Simulation summary

crystal; case; method; remark; nuclear quadrupole coupling constant C_Q of ¹⁷O [MHz]
low-density amorphous InGaZnO4 (5.53 g/cm³); "O atom (bonded to 2 In and 1 Ga; 3.83 Å from the defect) at interstitial H (charge +1; as a hydroxyl; nearest metals Ga at 2.3 Å, Zn at 2.6 Å, Zn at 2.7 Å, Ga at 2.9 Å and In at 3.1 Å)"; HSE06 on r²SCAN geometries; "such values missed their lab check; a learned potential made the glass"; 5.14